First-principles data

- La4NdO3 in P63/mmc: r2SCAN meta-GGA (remark: 4f moments left out) largest atomic moment 0.38 μB, magnetisation 0.05 T, size of the spin polarisation at Fermi level 5 %, lead of parallel spins over the best other order 21 meV per magnetic atom
- Y$_{2}$AgInTe$_{4}$ in R3m, (11-20)-oriented surface: r2SCAN+rVV10 surface energy 0.6 J/m²
- Sn$_{7}$Sb$_{2}$Te$_{2}$ in R-3m: DFT (PBEsol) density 6.64 g/cm³, energy above competing phases 22 meV/atom, states at Fermi level 0.19 per eV per atom
- ScOsGe in P-62m: r2SCAN, with independent particles film's extinction coefficient k at 365 nm 3.01, film's refractive index n at 365 nm 3.67
- sodium metathioantimonite in R-3m: r2SCAN meta-GGA formation energy -0.7 eV per atom
- KNiO$_{2}$ in Pbca: r2SCAN+U computed least direct gap 1.84 eV
- Ba6SrZr(BO3)6 in R-3: HSE06 hybrid DFT highest vibration at Γ, without the longitudinal shift, in HSE06 1341 cm⁻¹, strength of the strongest infrared line in HSE06 6860 km/mol per formula unit, strength per volume of all the infrared lines in HSE06 56.12 km/mol per Å³, share of the strongest infrared line in the strength of all, in HSE06 26 %
- HF in Cmc21: r2SCAN+rVV10 volume 8 Å³ per atom
- InSbS$_{3}$ in R3m: r2SCAN+rVV10 static dielectric constant 54
- LiBi$_{2}$ in Pnnm: r2SCAN, from the optical spectrum plasma energy of the free electrons 5.33 eV
- BaLaInSe$_{4}$ in P2$_{1}$: HSE06 hybrid DFT computed band gap 2.3 eV
- AgNiCoO$_{4}$ in Pnma: r2SCAN meta-GGA formation energy -0.9 eV per atom